Computed values

crystal, space group, case, theory, remark, result
Ni, Fm-3m, "free-standing 1.73 nm thick (100) film, 10 atomic layers", r2SCAN on rescaled PBEsol geometries, not checked against measurements, excess energy with respect to bulk at 0 K 0.191 eV/atom; (E − E_bulk)/A at 0 K (A the nominal surface area) 2.53 J/m2
tetragonal Os2Al3, #139, "freestanding (101) thin film (t = 1.88 nm), 31 atomic planes, both surfaces truncated at the Al plane 0.59 Å above the next Al plane", RPBE on rescaled r2SCAN geometries, not checked against measurements, "per-atom excess energy E_exc vs. bulk (0 K, extra atoms vs. Al metal) 0.146 eV/atom; excess energy normalised by nominal surface area (T = 0 K, extra atoms referred to aluminum metal) 1.57 J/m2"